Computed values

Calculations on monoclinic (P21/c) Hf0.5Zr0.5O2 with Tb on 6.25% of the cation sites and compensating vacancies on 1.56% of the O sites (stress-free, one quasi-random Hf15Zr15Tb2O63 cell) with DFT (LDA) (remark: not checked against measurements) yield a ΔE relative to the polar Pca2_1 phase of -31.0 meV per formula unit.